Simulation summary

Calculations on an In vacancy (VIn) in cubic indium(III) oxide (charge +2, spin 3/2, on the In site with 6 O at a mean 2.19 Å, about C2 symmetry, nucleus: In with 5 O at 2.10 to 2.19 Å, 4.57 Å from the atom with the most spin, mean of 2 alike) with DFT-HSE06 (remark: a lower, rearranged state exists; the state is in doubt; the ground state is unsure) yield an e²Qq/h of ¹¹⁵In of 290 MHz, a η of 0.22, a Voronoi spin population of the atom of -0.001 electrons, a s-projected spin magnetization within the atom's PAW sphere of -0.001 electrons, a l = 1 component of the spin population in the atom's PAW sphere of -0.001 electrons and a d-projected spin magnetization within the atom's PAW sphere of 0.001 electrons.